Calculated properties

DFT (r2SCAN) run on Na₂TiSe₃ (P2₁/m) finished: mean atomic volume = 22.5 A^3/atom
DFT (r2SCAN) run on Nb₂PtAu₂ (Immm) finished: average Bader volume per Nb atom = 13.7 Å³, average Bader volume per Pt atom = 19.6 Å³, average Bader volume per Au atom = 18.7 Å³
DFT (r2SCAN) run on barium metasilicate (P-1) finished: mean atomic volume = 16.2 A^3/atom
r2SCAN+U+rVV10 run on In₂GaTiBr₆ (P-1) finished: energy above the hull (EAH) = 67 meV per atom, mass density = 4.38 g/cm^3
r2SCAN+rVV10 run on C₅H₅CuIN₃O (C2/c) finished: mean Bader effective charge QB of Cu = 0.46 e, mean Bader effective charge QB of C = 0.75 e, mean Bader effective charge QB of O = -1.25 e, mean Bader effective charge QB of N = -1.31 e, mean Bader effective charge QB of H = 0.27 e, mean Bader effective charge QB of I = -0.42 e
DFT (r2SCAN) run on CaNi₂Ge (P6₃/mmc) finished: elastic constant C11 = 214 GPa, elastic constant C12 = 82.6 GPa, elastic constant C13 = 24.5 GPa, elastic constant C33 = 112 GPa, elastic constant C44 = 19.5 GPa
DFT (r2SCAN) run on Y₂Ni₅P₃ (Cmc2₁) finished: heat of formation = -0.93 eV/atom
r2SCAN+U shifted to the HSE06 gap run on LiBaMnO3 (Cmcm) finished: threshold energy for direct absorption of 1 per micrometer = 3.95 eV, theoretical E_onset − Eg = 0.81 eV, threshold energy for direct absorption of 10 per micrometer = 4.12 eV, coefficient of direct absorption for 589 nm light = 0.00 per μm, η_max of an ideal 0.5 μm thick solar cell (direct transitions only) = 0.3 %